First-principles data

In experiments on NbO2 (deformed rutile, I41/a), the formation enthalpy is -190.4 kcal/mol (298.15 K, third-law analysis of data at 1673-1823 K, H2 reduction equilibrium). According to optB88-vdW, NbO2 (space group P-1) (remark: doubtful: it includes the strain energy of another functional's geometry) has an energy of formation of -2.77 eV/atom.

According to PBEsol, a Cr dopant on a Co site in L12 CoPt3 (sublattice concentration 1/8) has a substitution energy of -0.50 eV.

According to rev-vdW-DF2, Ti2GeSi3 (110) (space group Pmm2) (9.0 Å thick film) (remark: doubtful) has a density of states within about 0.2 eV of the Fermi level of 0.660 states/eV per atom.

According to HSE06, a slab model of the (10-10) surface of CaHgSn (≈8 Å thick, Hg → Cd substitution at the outermost Hg sites) has a work function of 4.04 eV.

At the PBEsol level, Ti3ZnAl (001) (space group Cmcm) (7.8 Å thick film) shows a density of states within about 0.2 eV of the Fermi level of 1.294 states/eV per atom.

At the MS-PBEl level, Ge7SbSi16 (space group P-3m1) (pair in the far arrangement) (remark: doubtful: it includes the strain energy of another functional's geometry) shows an interaction energy of the pair (negative for attraction) of 0.055 eV.

At the HISS level, a neutral Ge vacancy (site 11 of 11) in Sn5Ge11 (space group P1) (48-atom cell) (remark: doubtful) shows a density of states within about 0.4 eV of the Fermi level of 0.141 states/eV per atom.

At the HSE03 level, CdHgTe2 (11-20) (space group P3m1) (4.6 Å thick film) shows an electron affinity of 3.29 eV.